According to r2SCAN+rVV10, NiNb7S16 [P2/m] has an E_form of -1.11 eV per atom.

According to r2SCAN+rVV10, Rb2CaSnO4 [Pnnm] has an E_form of -2.16 eV per atom.

According to HSE06, tantalum(V) oxide [Fm-3m] has an E_form of -2.92 eV per atom. Experimentally, Ta2O5 (β) has a formation enthalpy of -489 kcal/mol (powder, 298.15 K, combustion bomb calorimetry).

According to r2SCAN+rVV10, CuSn2As3 [I-4m2] has an E_form of -0.03 eV per atom.

At the r2SCAN level, SrInGe4N7 [P31c] (spin polarisation off) shows an E_form of -0.35 eV per atom.

According to r2SCANh, RbZn7Sc15HfO32 [Cm] has an E_form of -3.21 eV per atom.

According to r2SCAN, NiPt3Si4 [Pm] has an E_form of -0.64 eV per atom.

According to HSE06, Sb2O4(SO4) [P2/c] has an E_form of -1.22 eV per atom.

At the r2SCAN level, UReB4 [Cmmm] shows an E_form of -0.58 eV per atom.

According to r2SCAN, Cr2O2(TeO3) [P-1] has an E_form of -1.86 eV per atom.

According to r2SCAN, NaTa11B4Bi2 [Pmmn] has an E_form of -0.40 eV per atom.

At the r2SCAN level, V5O12 [P-1] shows an E_form of -2.48 eV per atom.

According to r2SCAN+U, vanadium(II) phosphate [P21/c] has an E_form of -2.44 eV per atom.

At the r2SCAN level, Fe5Pd [Cmmm] shows an E_form of -0.02 eV per atom.

At the r2SCAN level, Ti4VC2N3 [R-3m] shows an E_form of -1.49 eV per atom.

At the r2SCAN+rVV10 level, BaSrBe4N4 [P4/mbm] shows an E_form of -1.23 eV per atom.

According to r2SCAN, KSc4Zr3N8 [R-3m] has an E_form of -1.92 eV per atom.

According to r2SCAN, Sr2BiVO6 [Cmc21] has an E_form of -2.68 eV per atom.

At the r2SCAN+rVV10 level, BaZn3S4 [P3121] shows an E_form of -1.31 eV per atom.

According to r2SCAN, Ir5Ge3 [R-3m] has an E_form of -0.13 eV per atom.

According to HSE06, Ga4Al2O9 [P-3c1] has an E_form of -2.33 eV per atom.

At the r2SCAN level, FeB-type titanium monosilicide shows an E_form of -0.80 eV per atom. Measurements on it find a formation enthalpy of -39.2 kcal/mol (orthorhombic).

According to HSE06, ordered NaAgGa0.25Al1.75O4 [P3m1] has an E_form of -2.23 eV per atom.

At the r2SCAN+rVV10 level, Cs2SnSe3 [C2/m] shows an E_form of -1.11 eV per atom.